Calculated properties

[r2SCAN meta-GGA] amorphous indium zinc oxide with an atomic In:Zn ratio of 1:1, O atom (bonded to 3 In and 1 Zn; 2.91 Å from the defect) at interstitial H (charge +1; as a hydroxyl; nearest metals In at 2.6 Å, In at 2.6 Å, In at 2.7 Å, In at 2.8 Å and In at 2.8 Å) (remark: not checked against measurements; a learned potential made the glass; includes a lasting rearrangement of the glass; without the cell's charged background, about 0.2 eV higher per unit of positive charge; with the core hole its sign may differ): initial-state contribution to the O 1s binding energy shift from the average over O atoms in the defect-free film = 0.05 eV, initial-state contribution to the O 1s binding energy shift, referenced to the same atom with no defect present = 0.12 eV
[CCSD(T)//ωB97X-D3(BJ)] gaseous SiF3(OMe), name: trifluoro(methoxy)silane (remark: not checked against measurements; the ion is at best metastable): EA_ad = -0.85 eV, E(neutral) − E(anion) at the anion's equilibrium geometry = 1.67 eV
[scalar-relativistic Hartree-Fock] an isolated pair of neutral Cr and Ru atoms, lowest electronic state found, relative to the separate atoms (remark: not checked against measurements): interatomic potential at 0.6 Å = 978.5 eV, interatomic potential at 0.7 Å = 534.5 eV, interatomic potential at 0.8 Å = 299.4 eV, interatomic potential at 0.9 Å = 174.9 eV, interatomic potential at 1 Å = 105.6 eV, interatomic potential at 1.1 Å = 64.92 eV
[vdW-DF2] CO₂ adsorbate on the clean (111) surface of iridium, coverage 0.98 per nm², intact (remark: the same calculation in r2SCAN+rVV10 missed its lab check): adsorption energy E_ads (negative = exothermic) = -0.17 eV